| formula | symmetry | functional | result |
|---|---|---|---|
| CsLaMgF₆ | F4̄3m | HSE06 | magnetization M 0.00 Bohr magnetons per atom |
| FeRhIr | I4mm | r2SCAN | E_form -0.08 eV/atom |
| Cs₂PtAu₂(CN)₆ | C2/m | r2SCAN | E_form 0.12 eV/atom |
| TiVO₃ | R3c | PBE | magnetization M 0.00 Bohr magnetons per atom |